First-principles data

| Compound | Symmetry | System | Theory | Remark | Highest phonon wavenumber at q = 0 (without LO–TO splitting) [cm-1] |
|---|---|---|---|---|---|
| FPdS2 | C2221 | - | r2SCAN | without LO-TO splitting | 604 |
| AcCsSe2 | P63/mmc | -0.8% (11-20) biaxial strain | PBEsol | without LO-TO splitting | 165 |